HSE06+D3 gives calcium astatide [P-3m1] a mean electron effective mass of 0.21 electron masses.
mBEEF predicts that RuBaN3 [Pmc2_1] has a density of states within about 0.2 eV of the Fermi level of 0.211 states/eV per atom.
GW (G0W0@PBE) predicts that anatase titania (biaxial ε_∥ = -3%, (001) plane) has a theoretical band gap of 4.02 eV. As measured, unstrained TiO2 (anatase, I41/amd) has a band gap of 3.2 eV (bulk).
SevenNet-0 (machine-learned potential) predicts that Ni4Pd5 [Immm] (-2% [100] uniaxial strain) has an energy relative to the unstrained cell of 2.187 meV/atom and a uniaxial stress, positive in tension of -2.820 GPa.